solid Mo(C12H21N2)2(NtBu)O (C12H21N2 has SMILES Cc1c(C(C)(C)C)n[n-]c1C(C)(C)C) (molecular crystal, space group P-1, 4 formula units per primitive cell) was studied in rev-vdW-DF2, where its mean Mo-O bond length equals 1.721 Å, its mean Mo-N bond length equals 2.077 Å, its shortest intermolecular C-H contact equals 2.71 Å, its shortest intermolecular O-H contact equals 2.44 Å and its shortest intermolecular C-C contact equals 3.31 Å.